Calculated properties

1. Fe2SeS3 (space group Pc): hybrid DFT (HSE06) computed smallest direct gap 2.57 eV
2. CoP4O11 (space group P21/c): r²SCAN+U (remark: the magnetic order is undecided) maximum atomic magnetic moment μ$_{max}$ 2.66 Bohr magnetons, magnetic polarization J 0.17 T